- bare Mo(110), N atom (bonded to 2 C and W) of intact adsorbed W(NtBu)2(NMe2)2, coverage 0.65 per nm²: r²SCAN on r²SCAN+rVV10 geometries (remark: partly dissociated, with a bond stretched by over 18%; at best metastable, as a reacted form is lower) net Bader charge of the nitrogen atom in the ground state -1.24 e, QTAIM charge of N in the presence of the core hole, including the hole's charge -1.18 e, screening electrons gained by the adsorbate with the core hole (Bader count, which overstates charge transfer) 0.76
- clean (100) surface of MgO, surface Mg atom (bonded to 5 O, and to Cl of the adsorbate; level with the adsorbate-free surface's top heavy atom) beside the adsorbed product of the step Si2Cl6 → SiCl3* + SiCl3* (SiCl3 = trichlorosilyl), surface coverage 0.71 nm⁻²: r²SCAN on r²SCAN+rVV10 geometries (remark: the product may have lower forms) net Bader charge of the magnesium atom in the ground state 1.67 e, QTAIM charge of Mg in the presence of the core hole, including the hole's charge 2.27 e
- MgZn3Se4 (space group P-43m, cubic), tungsten incorporated on the magnesium sublattice (W(Mg)), ordered phase of the alloy: r²SCAN with HSE06 band edges zero-phonon line for hole capture in charge state +1 1.53 eV, relaxation energy E_rel (hole capture, initial charge +1) 0.43 eV, avg. phonon energy (h⁺ capture at q = +1) 21 meV, lower-bound estimate of the Huang–Rhys parameter S for hole trapping in charge state +1 20.4, classical hole capture barrier from the configuration coordinate diagram (initial charge +1) 0.70 eV, FWHM at room temperature of the luminescence from hole capture by a centre of charge +1 0.36 eV
- wurtzite gallium nitride, magnesium incorporated on the gallium sublattice complexed with cadmium incorporated on the gallium sublattice (Mg(Ga)–Cd(Ga)), charge -1, spin 1/2, about Cs symmetry, nucleus: Ga with 4 N at 1.91 to 1.95 Å, 1.91 Å from the atom with the most spin, mean of 2 alike: HSE (remark: the isotropic part lacks core polarization) principal value of A(⁶⁹Ga) closest to zero -86.9 MHz, gallium-69 hyperfine parameter along the principal axis of second-strongest coupling -88.2 MHz, principal value of A(⁶⁹Ga) with the greatest magnitude -91.1 MHz
- polar o-Hf0.5Zr0.5O2 with 3.12% of the cations replaced by Sr and 1.56% of the O sites left vacant as compensation, biaxially strained (-3%) (001) film, single Zr16Hf15SrO63 SQS, coherent polarization reversal through the tetragonal structure: GGA-PBEsol (remark: not checked against measurements) barrier height for polarization switching 53.0 meV per formula unit, energy offset of the reversed-polarization state from the starting state, without dopant migration 34.6 meV per formula unit, ferroelectric polarization Ps along c, half of the total reversal 2P_s 56.3 μC cm⁻²
- zinc-blende gallium arsenide (space group F-43m, cubic), vacancy on the gallium sublattice complexed with tellurium incorporated on the arsenic sublattice (V(Ga)–Te(As)), charge -1, spin 1/2, about Cs symmetry, nucleus: As with 3 Ga at 2.45 Å, with the most spin: HSE (remark: sensitive to the k-mesh; the isotropic part lacks core polarization; in a test radical the isotropic part was over 25% off the all-electron value) ⁷⁵As isotropic hfcc 361 MHz, axial component T of the As-75 hyperfine tensor (A∥ = a_iso + 2T) 161 MHz
- palladium cluster containing 6 atoms, supported on rhodium(111), lowest-energy geometry found, no chemical reaction with the support: r²SCAN+rVV10 (remark: this method missed its lab check; a larger cell may hold a lower, longer shape; the program warned about an electronic state; the slab's magnetism may be an artefact) island binding energy per atom with respect to well-separated adatoms (> 0 if bound) 0.45 eV, energy required to detach a single atom from the cluster onto the bare surface as an isolated adatom 0.73 eV, per-atom atomisation energy of the adsorbed cluster into gas-phase atoms, leaving the clean slab 4.16 eV, reaction energy for dissociation into adsorbed fragments of 4 and 2 atoms 1.08 eV, reaction energy for dissociation into adsorbed fragments of 3 and 3 atoms 1.11 eV
- Pt(111)/w-AlN(0001)/Pt(111) capacitor in short circuit, 8 cation planes thick, fcc Pt strained to fit the film, abrupt single-domain model, with 1/3 N removed and 1/3 O added for each outermost cation at its top interface, polarized toward the top interface, planes counted from the interface that the polarization points away from: r²SCAN+rVV10 (remark: not checked against measurements; an electrode reconstructed) local density of states at the Fermi energy in cation plane 1 0.0060 per eV per cation, local density of states at the Fermi energy in cation plane 2 0.0011 per eV per cation, local density of states at the Fermi energy in cation plane 3 0.00011 per eV per cation, local density of states at the Fermi energy in cation plane 4 1.4e-05 per eV per cation, local density of states at the Fermi energy in cation plane 5 2.5e-05 per eV per cation, local density of states at the Fermi energy in cation plane 6 0.00015 per eV per cation
- SiO2/Si(001) interface, Si atom (bonded to 4 Si at 2.34 to 2.36 Å; 3.0 Å from the defect's centre; 6.5 Å into the Si from the interface) at interstitial H (charge +1; 7.0 Å into the Si from the interface) in a stack: HSE06 ΔSCF (remark: atoms' shifts narrowly missed their lab check; one small model of the interface; the frozen core made Si's shifts 12% too large in test molecules) Si 2p chemical shift relative to the same atom in the absence of the defect 0.43 eV
- CH3OH* → CH2OH* + H* on Ru(0001) precovered with 5.9 CO/nm², surface cell area 1.02 nm²: rev-vdW-DF2 (remark: this method missed its lab check on clean surfaces' barriers) activation energy (Ea) relative to the adsorbed reactant state 0.79 eV, reverse activation energy relative to the separately adsorbed products 0.90 eV, transition-state energy relative to that on the clean surface, both referenced to the gas phase -0.17 eV
- H-free amorphous silicon oxycarbide with 9 at.% C (Si42C10O64 model), reaction Si-O + HBr → Si-Br + H-O of one molecule with one Si-O bond, attack at the Si of one SiO4 unit, 1.63 Å bond taken as typical, leaving O shared by 2 Si with a bridging angle of 134°: PBE0-D3(BJ) on r²SCAN+rVV10 geometries (remark: the glass is a bond-switching model; the attacked bond doesn't fully break) calculated Eg(Γ) at the transition state 5.83 eV, calculated Γ-point band gap of the product supercell 6.51 eV
- In-Ga-Zn oxide (amorphous, 2:1:1 metal atomic ratio), H atom (neighbours Zn at 1.84 Å (which has 4 O), Ga at 1.86 Å (4 O), In at 1.97 Å (5 O); nearest O at 2.46 and 2.58 Å) at an O vacancy holding one H (charge +1; as H on metal; the missing O was bonded to 1 In, 2 Ga and 1 Zn; nearest metals Ga at 1.8 Å, Zn at 1.8 Å, In at 2.2 Å, Ga at 2.9 Å and In at 3.7 Å): HSE06 on r²SCAN geometries (remark: such values missed their lab check, which had only other elements; a learned potential made the glass) ²H QCC (C_Q) -0.035 MHz, EFG tensor asymmetry 0.62
- reaction Ru(EtCp)2* → Ru(EtCp)* + (EtCp)* on Al/Ru-terminated RuAl(110): harmonic transition-state theory on RPBE//rev-vdW-DF2 (remark: the saddle is mainly another motion than the bond's breaking) log10 of the site-normalized backward rate constant in s⁻¹ at unit coverages, 300 °C -15.8, log10 of the reactive uptake coefficient per gas-surface collision at T = 300 °C -27.7
- WN (tungsten mononitride) (space group Pm-3m, cubic), one Br atom captured by the W monovacancy, Br environment: 3 W + 7 N, off-lattice host N: r²SCAN (remark: not checked against measurements; the lowest interstitial has a host atom off its site, which may take a high barrier to reach; in the undisturbed crystal it would dissolve less, bind to vacancies much more strongly and perhaps move faster; the small cell strains the interstitial, raising its energy) binding energy of interstitial bromine to the vacancy excluding ZPE (positive for attraction) 4.66 eV, interstitial Br–vacancy binding energy including zero-point energy (positive = attractive) 4.66 eV
- layered hexagonal (held flat) Zn0.67Mg0.33O with S on 4.17% of the anion sites, cell and ions relaxed to zero stress, single Zn32Mg16O46S2 SQS cell: r²SCAN+rVV10 effective coordination number of zinc 4.3, mean Zn bond length 2.035 angstrom, effective coordination number of magnesium 4.7, mean Mg bond length 2.032 angstrom, effective coordination number of oxygen 4.5, mean O bond length 2.030 angstrom
- amorphous InGaZnO4, reaction Ga-O + NH3 → Ga-NH2 + H-O of one molecule with one Ga-O bond, at one 1.84 Å bond picked as typical, with the attacked Ga bonded to 4 O, and the leaving O to 2 Ga and 1 Zn at angles of 118° and 122° to the bond: r²SCAN+rVV10 (remark: barely checked against measurements; a learned potential made the glass; other bonds change too; probably about 0.2 eV too low, to judge by coupled cluster on molecules; the search is unsure in glasses with a metal; the attacked bond doesn't fully break) ΔE‡ (relative to the separated gas molecule and glass) 2.06 eV
- gaseous SbHBr, name: bromohydridoantimony: binary-encounter-Bethe (BEB) theory on G0W0 levels//ωB97X-D3(BJ) (remark: not checked against measurements) electron-impact ionisation rate coefficient for Maxwellian electrons at kT = 2 eV 5.6e-16 m³/s, electron-impact ionisation rate coefficient for Maxwellian electrons at kT = 3 eV 3.9e-15 m³/s, electron-impact ionisation rate coefficient for Maxwellian electrons at kT = 5 eV 2.1e-14 m³/s, electron-impact ionisation rate coefficient for Maxwellian electrons at kT = 10 eV 9e-14 m³/s
- elementary step CH3CH(CH2)NCCH3* → CH3C(CH2)NCCH3* + H* at the Co/Si-terminated (110) surface of CoSi2: harmonic transition-state theory on RPBE//rev-vdW-DF2 log10(kf/s⁻¹) at 200 °C 1.9, log10(kf/s⁻¹) at 300 °C 3.8, log10(kf/s⁻¹) at 400 °C 5.1
- α-cristobalite SiO2(101) surface with 4.9 single silanol groups/nm², reaction O-Pd(acac)* + HCOOH → O-Pd(O2CH)* + Hacac (co-reactant's ligand exchange; following O-H* + Pd(acac)2 → O-Pd(acac)* + Hacac; the grafted Pd is bonded to one O and one OH of the surface), 1.63 nm² supercell: r²SCAN+rVV10 Hirshfeld partial charge of the reacting H at the TS 0.10 e
- short-circuited RuAl/KNbO3/RuAl (001) heterostructure with Ru-terminated RuAl and with KNbO3 in the tetragonal P4mm phase, 16 cation planes thick, ending in NbO2 below and KO above, CsCl-type RuAl strained to fit the film, abrupt single-domain model, polarized toward the top interface: PBEsol with a finer k-mesh on r²SCAN+rVV10 geometries (remark: the same calculation in HSE06 missed its lab check; the electrode is strained by up to 5.8%; sensitive to the k-mesh; carriers spilled into the film in r2SCAN+rVV10, so barriers and fields reflect a pinned band edge, not the interface) φBn at the interface where P points from the electrode into the film 0.30 eV, electron barrier height for polarization directed toward the interface -0.19 eV, EF − EV at the interface that the polarisation points away from 1.24 eV, hole barrier Φh at the interface with positive bound polarization charge 1.73 eV
- gas-phase dissociative electron attachment e⁻ + VH(NHMe)3 → V(NHMe)3 + H⁻: B2GP-PLYP-D3(BJ)//ωB97X-D3(BJ) (remark: not checked against measurements) thermodynamic threshold (T = 0 K) 2.07 eV
- the reaction Hf(NH2)(Cp)* → Hf(Cp)* + NH2* on Hf/N-terminated HfN(100): r²SCAN+rVV10//rev-vdW-DF2 (remark: this method puts whole depositions too far uphill) ΔEr (each adsorbed species calculated separately) 1.13 eV
- N_O defect near the interface between amorphous HfO2 and the amorphous SiO2 beneath it, a-HfO2 side, 0.7 Å from interface 1, local coordination 1 Hf + 1 Si: HSE (remark: one site in one model; the glass itself may hold the carrier; not converged with the cell's size; this method missed its lab check) +2/+1 CTL referenced to the VBM of amorphous HfO2 0.96 eV, thermodynamic transition level (+2/+1), energy below the conduction band minimum of amorphous HfO2 4.59 eV, +2/+1 CTL referenced to the VBM of amorphous SiO2 1.79 eV, thermodynamic transition level (+2/+1), energy below the conduction band minimum of amorphous SiO2 5.69 eV
- slab of hexagonal wurtzite Ga0.67Sc0.33N(0001) in contact on both sides with the B-terminated surface of short-circuited ZrB2(0001) electrodes, 8 cation layers, chemically ordered alloy with zigzag chains of the minority cation, AlB2-structured ZrB2 strained to fit the film, sharp single-domain model, layers numbered in the direction of the polarization: r²SCAN+rVV10 (remark: not checked against measurements) average cation Bader charge in cation layer 1 1.70 e, average cation Bader charge in cation layer 2 1.70 e, average cation Bader charge in cation layer 3 1.69 e, average cation Bader charge in cation layer 4 1.69 e, average cation Bader charge in cation layer 5 1.70 e, average cation Bader charge in cation layer 6 1.69 e
- In-Ga-Zn oxide (amorphous, 1:4:1 metal atomic ratio), O atom (bonded to 3 Ga and 1 Zn; 2.61 Å from the defect) at an O vacancy (charge 0; the missing O was bonded to 2 Ga and 1 Zn; nearest metals Ga at 1.6 Å, Zn at 1.7 Å, Ga at 2.2 Å, Ga at 2.6 Å and In at 3.3 Å): r²SCAN (remark: not checked against measurements; a learned potential made the glass; with the core hole its sign may differ) O 1s binding energy shift in the initial-state approximation, relative to the O mean in the pristine film 0.08 eV, change in the atom's initial-state O 1s binding energy on introducing the defect 0.19 eV
- N on O's site near the interface of Al2O3 on Al0.25Ga0.75N(0001), 1.0 Å into the amorphous Al2O3 from interface 1, the Ga face, (0001), of Al0.25Ga0.75N against Al2O3, at a site bonded to 2 Al + 1 Ga: HSE (remark: one site in one model; this method missed its lab check) thermodynamic charge-state transition energy (0/-1) from the valence band top of Al0.25Ga0.75N 2.42 eV, trap level (0/-1) below EC of Al0.25Ga0.75N 1.30 eV, 0/-1 CTL referenced to the VBM of amorphous Al2O3 2.73 eV, thermodynamic transition level (0/-1), energy below the conduction band minimum of amorphous Al2O3 2.71 eV
- WF6 on hydroxylated α-Al2O3(0001) (5.1 terminal OH, 5.1 bridging OH per nm²), coverage 0.73 per nm², reacted: WOF6 (with O from the surface, on Al): RPBE-D3//r²SCAN+rVV10 (remark: not checked against measurements; other products may be lower) E_ads for reactive adsorption from the gas phase (negative if exothermic) -0.98 eV
- monoclinic ZrO2 (space group P21/c), C on O's site next to Ga on Zr's site, in its lowest form at each charge: r²SCAN (remark: not checked against measurements) V_rel (q = +2, EF = VBM) 1.3 Å3, relaxation volume (charge state +2, electron reservoir at the CBM) 1.5 Å3
- initially clean Si(100)-p(2×2) (asymmetric dimers) with 0.8 HBr/nm² added, recoil ejection of SiH from the surface, center-of-mass impulse on SiH along the outward normal, with its Si atom 2.02 Å below the highest atom and 3 Si-Si bonds to the substrate, cell area 1.18 nm², T = 0 K: r²SCAN (remark: Bader's method divides the host's own bonds unreliably) QTAIM charge of the kicked Si atom prior to the kick 0.76 e, pre-recoil average Bader net charge of the silicon atoms bonded to it 0.14 e
- SiH3SiH2SiH2 on Co/Si-terminated CoSi(100) with 1.3 iPr-amd nm⁻² preadsorbed, 1.56 nm² cell, iPr-amd: N,N'-diisopropylacetamidinate: r²SCAN+rVV10//rev-vdW-DF2 (remark: the same calculation in rev-vdW-DF2 missed its lab check on clean surfaces; the slab's lower magnetic state isn't used) energy of formation from SiH4(g) and H2(g) -3.11 eV
- alpha-quartz GeO2 (space group P3121), vacancy of O, net spin 1 μB at charge +1 and 0 μB at charge 0, in a metastable form at charge 0: r²SCAN (remark: one charge is never the lowest (negative U); such values missed their lab check) relaxation energy in charge state +1, from the equilibrium geometry of charge state 0 1.23 eV, SHR in charge state +1, from the geometry of charge state 0 47, effective mode energy in charge state +1, one-dimensional +1/0 configuration coordinate 21 meV, relaxation energy in charge state 0, from the equilibrium geometry of charge state +1 1.17 eV, SHR in charge state 0, from the geometry of charge state +1 42, effective mode energy in charge state 0, one-dimensional +1/0 configuration coordinate 22 meV
- (0001) surface of β-Si3N4 terminated by F (6.0 nm⁻²) and NH (6.0 nm⁻²), etch step (*N)2SiF2 + HF(g) + HF(g) → (*N)SiF3 + *NH + HF(g) (HF breaking the Si-N back bond, with a second HF as the proton's relay; once the site has reacted with 1 HF; the site also has a dative bond to *NH2), 1.50 nm² surface cell: r²SCAN+rVV10 (remark: one edge is a state of the slab's back; other bonds change too) E_HOMO of the reacted slab (E_vac = 0, any gas product removed) -6.45 eV, slab LUMO energy vs. vacuum after reaction, with any gas-phase product removed -1.86 eV